Computed values

r2SCAN+rVV10 predicts that NaAcTc2O6 [Pmma] has a net magnetic moment of 0.00 μB/atom.